Simulation summary

Crystal  Symmetry  Method  Formation energy [eV/atom]
Sr6IrO  P-31m  r2SCAN+rVV10  -0.7